First-principles data

Formula & Theory & Remark & Result \\
\hline
adsorbed Co monomer on Cu(100) stretched biaxially by 1.5% & RPBE & not checked against measurements & hopping diffusion barrier E$_{hop}$ along the lowest-barrier direction 0.606 eV; surface exchange barrier 0.556 eV \\
lone Ir adatom on the Ru(0001)-(1×1)-H surface with H at the fcc sites & rev-vdW-DF2 & the same calculation in r2SCAN+rVV10 missed its lab check on barriers; the adatom is metastable, as it's lower once it enters or rearranges the surface; it may sink or react before it hops & hopping diffusion barrier E$_{hop}$ along the lowest-barrier direction 1.047 eV \\
a single W adatom on one layer of pseudomorphic Nb on Mo(110) & DFT (PBEsol) & not checked against measurements; the added element's arrangement is assumed & hopping diffusion barrier E$_{hop}$ along the lowest-barrier direction 0.431 eV \\
single Cu adatom on W(110) with 0.25 ML Pb substituted into the top layer & DFT (PBEsol) & not checked against measurements; the added element's arrangement is assumed & hopping diffusion barrier E$_{hop}$ along the lowest-barrier direction 0.870 eV \\
single Mo adatom on Ta(110) with 0.25 ML Cu substituted into the top layer & DFT (PBEsol) & not checked against measurements; the added element's arrangement is assumed & hopping diffusion barrier E$_{hop}$ along the lowest-barrier direction 1.313 eV; surface exchange barrier 0.575 eV \\